Formula  Symmetry  System  Method  Remark  Substitution energy E_sub [eV]
monoclinic Bi2La4AsN2  C2/m  substitutional Sb impurity at the Bi site, 1/6 substitution  r²SCAN+SOC  doubtful: it includes the strain energy of another functional's geometry  -0.19